First-principles data

amorphous HfO2 with 6.7 OH per nm², reaction O-[C5H13O2Si]* + Hf(OtBu)4 → O-Hf(OtBu)3* + [C5H13O2Si]OtBu* (Hf(OtBu)4 = tetrakis(tert-butoxo)hafnium) at a full inhibitor layer of trimethoxy(propyl)silane (bound by Si(nPr)(OMe)3 + H* → SiC5H13O2* + CH4O; 2.5 per nm²), 1.19 nm² cell, gas at 10 Pa by transition-state theory on ωB97M-V//r²SCAN+rVV10 (remark: not checked against measurements; a higher saddle may lie on the way; an unconfirmed saddle; crowded by its periodic images; one patch of a glass that a learned potential made; with estimated vibrations) → Arrhenius Ea of the reaction from the adsorbed state at 250 °C 2.71 eV, log10 of the rate constant from the adsorbed state in s⁻¹ at 250 °C -17.4, log10(forward TOF / s⁻¹) at 250 °C, without the back reaction -25.2
amorphous SiO2 with 4.1 OH per 100 Å² of surface, reaction O-H* + HfCl4 → O-HfCl3* + HCl at a full inhibitor layer of benzotriazole (bound by benzotriazole + OH* → C6H4N3* + H2O; 2.1 per nm²), supercell area 1.45 nm², p_gas = 10 Pa by transition-state theory on rev-vdW-DF2//r²SCAN+rVV10 (remark: not checked against measurements; one patch of a glass that a learned potential made; the slab has a lower form; with estimated vibrations) → Arrhenius Ea of the reaction from the adsorbed state at 250 °C 0.80 eV, log10 of the rate constant from the adsorbed state in s⁻¹ at 250 °C 5.4, lg of the reactive collision probability at the surface at 250 °C -3.3
NH2/NH-terminated amorphous Si3N4 (4.3 NH2/nm², 4.3 NH/nm²), reaction PH3 → PH2* + H* (with the H going to the surface's N, opening one of the surface's Si-N bonds), supercell area 1.16 nm², p_gas = 10 Pa by transition-state theory on rev-vdW-DF2//r²SCAN+rVV10 (remark: this method missed its lab check on sticking probabilities; an unconfirmed saddle; its edge-sharing tetrahedra may be unusually reactive; one patch of a glass that a learned potential made; the saddle may be that of another motion; the slab has a lower form; with estimated vibrations) → Arrhenius Ea of the reaction from the adsorbed state at 250 °C 1.02 eV, log10 of the rate constant from the adsorbed state in s⁻¹ at 250 °C 1.2, log10 of the back-reaction rate constant in s⁻¹ at 250 °C 5.6, log10(forward TOF / s⁻¹) at 250 °C, without the back reaction -7.2
amorphous Al2O3 with 7.2 OH per 100 Å² of surface, reaction [C6H13S]* + MoO2Cl2 → Cl* + [C6H13S]MoO2Cl at a full inhibitor layer of hexanethiol (bound by HexSH + OH* → C6H13S* + H2O; 4.5 per nm²), supercell area 1.11 nm², p_gas = 10 Pa by transition-state theory on rev-vdW-DF2//r²SCAN+rVV10 (remark: not checked against measurements; from a constrained structure, not a true saddle; one patch of a glass that a learned potential made; the slab has a lower form; with estimated vibrations) → Arrhenius Ea of the reaction from the adsorbed state at 400 °C 0.37 eV, log10 of the rate constant from the adsorbed state in s⁻¹ at 400 °C 10.4, log10 of the back-reaction rate constant in s⁻¹ at 400 °C 11.0, lg of the reactive collision probability at the surface at 400 °C -5.6
bare TiN(100) surface, reaction pyridine → C5H4N* + H* (by C-H scission, on the surface's metal atoms), supercell area 1.16 nm², p_gas = 10 Pa by transition-state theory on r²SCAN+rVV10 (remark: this method missed its lab check on sticking probabilities; its electronic state is in doubt) → Arrhenius Ea of the reaction from the adsorbed state at 250 °C 1.22 eV, base-10 logarithm of the Arrhenius A factor for reaction from the adsorbed precursor state in s⁻¹ at 250 °C 14.2, log10 of the rate constant from the adsorbed state in s⁻¹ at 250 °C 2.5, log10 of the back-reaction rate constant in s⁻¹ at 250 °C 6.9, lg of the reactive collision probability at the surface at 250 °C -3.1
bare Cu(111), reaction MoCp2H2 → MoH(C5H5)2* + H* (MoCp2H2 = bis(cyclopentadienyl)dihydridomolybdenum), 0.88 nm² cell, gas at 10 Pa by transition-state theory on rev-vdW-DF2//r²SCAN+rVV10 (remark: this method missed its lab check on sticking probabilities) → Arrhenius Ea of the reaction from the adsorbed state at 250 °C 0.56 eV, log10 of the rate constant from the adsorbed state in s⁻¹ at 250 °C 7.9, log10 of the back-reaction rate constant in s⁻¹ at 250 °C 11.9, lg of the reactive collision probability at the surface at 250 °C -0.1
hydroxylated monoclinic ZrO2 (-111) surface with a bridging OH density of 4.5 nm⁻², reaction C3H9OSi* + H2O → C3H10OSi + OH* at a full inhibitor layer of (dimethylamino)trimethylsilane (bound by SiMe3(NMe2) + H* → SiC3H9* + C2H7N; 3.0 per nm²), supercell area 1.33 nm², p_gas = 10 Pa by transition-state theory on rev-vdW-DF2//r²SCAN+rVV10 (remark: r2SCAN+rVV10 missed its lab check on layers' densities and losses; a higher saddle may lie on the way) → Arrhenius Ea of the reaction from the adsorbed state at 250 °C 0.75 eV, log10 of the rate constant from the adsorbed state in s⁻¹ at 250 °C 5.0, log10 of the back-reaction rate constant in s⁻¹ at 250 °C 11.8, lg of the reactive collision probability at the surface at 250 °C -6.0
H-covered Si0.5Ge0.5(100)-(2×1) in which both atoms of every dimer carry one H each, reaction Ge-H* + AsH3 → Ge-AsH2* + H2, supercell area 1.22 nm², p_gas = 10 Pa by transition-state theory on r²SCAN+rVV10 (remark: this method missed its lab check on sticking probabilities; one random arrangement of the alloy; with estimated vibrations) → Arrhenius Ea of the reaction from the adsorbed state at 250 °C 1.82 eV, base-10 logarithm of the Arrhenius A factor for reaction from the adsorbed precursor state in s⁻¹ at 250 °C 12.1, log10 of the rate constant from the adsorbed state in s⁻¹ at 250 °C -5.4, log10 of the back-reaction rate constant in s⁻¹ at 250 °C -6.2, lg of the reactive collision probability at the surface at 250 °C -18.7
bare W(110), reaction HfCpCl3 → C5H4Cl3Hf* + H* (by C-H scission; HfCpCl3 = trichloro(cyclopentadienyl)hafnium) at a full inhibitor layer of aniline (bound by aniline → C6H6N* + ½ H2; 2.0 per nm²), 1.48 nm² cell, gas at 10 Pa by transition-state theory on rev-vdW-DF2//r²SCAN+rVV10 (remark: not checked against measurements; with estimated vibrations) → Arrhenius Ea of the reaction from the adsorbed state at 250 °C 0.45 eV, log10 of the rate constant from the adsorbed state in s⁻¹ at 250 °C 8.8, log10 of the back-reaction rate constant in s⁻¹ at 250 °C 9.6, lg of the reactive collision probability at the surface at 250 °C -2.7
bare Ru(0001) surface, reaction AlMe2(OiPr) → AlMe(OiPr)* + Me* (AlMe2(OiPr) = isopropoxodimethylaluminium) at a full inhibitor layer of bis(dimethylamino)dimethylsilane (bound by SiMe2(NMe2)2 → SiC6H17N2* + ½ H2; 1.9 per nm²), less one molecule per cell,, supercell area 1.57 nm², p_gas = 10 Pa by transition-state theory on optB88-vdW//r²SCAN+rVV10 (remark: not checked against measurements; from a constrained structure, not a true saddle; with estimated vibrations) → Arrhenius Ea of the reaction from the adsorbed state at 250 °C 0.19 eV, log10 of the rate constant from the adsorbed state in s⁻¹ at 250 °C 11.2, log10 of the back-reaction rate constant in s⁻¹ at 250 °C 12.4, log10(forward TOF / s⁻¹) at 250 °C, without the back reaction 4.3
amorphous MoO3 with 4.1 OH per nm² (a model of molybdenum's native oxide), reaction O-H* + MoO2Cl2 → O-MoO2Cl* + HCl at a full inhibitor layer of (dimethylamino)trimethylsilane (bound by SiMe3(NMe2) + H* → SiC3H9* + C2H7N; 2.7 per nm²), 1.46 nm² cell, gas at 10 Pa by transition-state theory on r²SCAN+rVV10 (remark: not checked against measurements; a surface atom is drawn up, over an unknown barrier; from a constrained structure, not a true saddle; one patch of a glass that a learned potential made; the products lie above the transition state; with estimated vibrations) → Arrhenius Ea of the reaction from the adsorbed state at 400 °C 0.32 eV, base-10 logarithm of the Arrhenius A factor for reaction from the adsorbed precursor state in s⁻¹ at 400 °C 13.2, log10 of the rate constant from the adsorbed state in s⁻¹ at 400 °C 10.8, lg of the reactive collision probability at the surface at 400 °C -3.7
amorphous TiO2 with 4.1 OH per 100 Å² of surface, reaction O-H* + HfCl4 → O-HfCl3* + HCl at a full inhibitor layer of trimethoxy(propyl)silane (bound by Si(nPr)(OMe)3 + H* → SiC5H13O2* + CH4O; 2.0 per nm²), less one molecule per cell,, supercell area 1.46 nm², p_gas = 10 Pa by transition-state theory on HSE06-D3(BJ)//r²SCAN+rVV10 (remark: not checked against measurements; an unconfirmed saddle; one patch of a glass that a learned potential made; with estimated vibrations) → Arrhenius Ea of the reaction from the adsorbed state at 250 °C 0.71 eV, log10 of the rate constant from the adsorbed state in s⁻¹ at 250 °C 6.3, log10 of the back-reaction rate constant in s⁻¹ at 250 °C 12.1, lg of the reactive collision probability at the surface at 250 °C 0.0
bare Mo(110) surface, reaction MoO2Br2 → MoOBr2* + O* at a full inhibitor layer of acetylacetone (enol) (bound by Hacac → C5H7O2* + ½ H2; 3.3 per nm²), supercell area 1.54 nm², p_gas = 10 Pa by transition-state theory on optB88-vdW//r²SCAN+rVV10 (remark: not checked against measurements; from a constrained structure, not a true saddle; the adsorbed precursor is ionized, so this holds only at about one per cell; the top may be a constrained point on the way into the layer; with estimated vibrations) → Arrhenius Ea of the reaction from the adsorbed state at 400 °C 0.76 eV, log10 of the rate constant from the adsorbed state in s⁻¹ at 400 °C 6.7, log10(forward TOF / s⁻¹) at 400 °C, without the back reaction -0.7